Ru in an interstitial position in m-hafnium dioxide (overall spin moment 0 μB when the defect charge is 0, 1 μB when it is -1, metastable arrangement when it is 0) was studied in HSE06 (remark: a lower electronic state was found; one charge is never the lowest (negative U); the host also self-traps holes; such barriers missed their lab check, and real ones can be far lower), where its Marcus capture barrier (hole capture at charge -1) equals 1.34 eV.
A divacancy (V2) (V_Si–V_Si) in elemental silicon (total spin moment of 0 μB in the 0 charge state and 1 μB in the -1 charge state) was studied in HISS (remark: may be a broken-symmetry spin state; the spin is unsure; the carrier moves to other atoms on the way, and a lower barrier may exist; the carrier changes its orbital on the way; such barriers missed their lab check, and real ones can be far lower), where its Marcus capture barrier (electron capture at charge 0) equals 0.03 eV.
Within DD-r2SCAN, Sb on Si's site in beta-Si3N4 (space group P63/m) (net spin 0 μB at charge +1 and 1 μB at charge 0) (remark: one charge is never the lowest (negative U); other motions may carry the capture; such barriers missed their lab check, and real ones can be far lower) is found to have a Marcus capture barrier (electron capture at charge +1) of 0.50 eV.
B on Ga's site in wurtzite GaN (space group P63mc) (net spin 1 μB at charge +1 and 0 μB at charge 0) was studied in HSE06 (remark: from an extrapolated curve; such barriers missed their lab check, and real ones can be far lower), where its Marcus capture barrier (electron capture at charge +1) equals 0.59 eV, its classical capture barrier from the configuration-coordinate curves (hole capture at charge 0) equals 0.48 eV and its Marcus capture barrier (hole capture at charge 0) equals 0.31 eV.
The vacancy-Cl pair (V_C–Cl_C) in 4H-carborundum (space group P6_3mc) (C(h)–C(h) pair, M = 0 μB (q = +1), M = 1 μB (q = 0)) was studied in r2SCAN (remark: the carrier changes its orbital on the way; such barriers missed their lab check, and real ones can be far lower), where its Marcus capture barrier (electron capture at charge +1) equals 0.00 eV and its Marcus capture barrier (hole capture at charge 0) equals 0.96 eV.
Within HISS, a Si-site vacancy in α-quartz silicon(IV) oxide (total spin moment of 0 μB in the -2 charge state and 1 μB in the -3 charge state) (remark: a lower electronic state was found; an unsure charge correction; other motions may carry the capture; one vibration describes it poorly; from an extrapolated curve; such barriers missed their lab check, and real ones can be far lower) is found to have a Marcus capture barrier (hole capture at charge -3) of 0.12 eV.
Within r2SCAN, a vacancy of O next to interstitial H in β-Ga2O3 (space group C2/m) (on the O site with 4 Ga neighbours at a mean 2.01 Å, net spin 0 μB at charge +3 and 1 μB at charge +2, in a metastable form at charge +2) (remark: one charge is never the lowest (negative U); the pair isn't bound at some charges; the host also self-traps holes; from an extrapolated curve; such barriers missed their lab check, and real ones can be far lower) is found to have a Marcus capture barrier (hole capture at charge +2) of 1.00 eV.
A Co substitutional on Si in zinc-blende GeSi (atomically ordered alloy, net magnetization 1 μB/cell (q = 0), 2 μB/cell (q = -1)) was studied in HISS (remark: may be a broken-symmetry spin state; the carrier changes its orbital on the way; such barriers missed their lab check, and real ones can be far lower), where its Marcus capture barrier (electron capture at charge 0) equals 1.68 eV and its Marcus capture barrier (hole capture at charge -1) equals 0.19 eV.